Simulation summary

scandium tungsten nitride ScWN3 [R3c] | HSE06 | formation energy: -0.94 eV per atom